- rhombohedral VSe2 (No. 166), constrained to the TaSe2 lattice: rVV10 lowest zone-center optical phonon frequency (negative if imaginary) 99.89 1/cm
- rhombohedral Ti3Mo3PdAl (No. 146): DFT-PBEsol lowest zone-center optical phonon frequency (negative if imaginary) 108.0 1/cm